RPBE gives Ag replacing Ti at the (011) twin boundary of C54-type TiSi2 (0.88 solutes/nm², a < b < c setting) (remark: not checked against measurements) a segregation energy from the same sort of site in bulk TiSi2 (negative if bound) at the most stable site of -0.49 eV.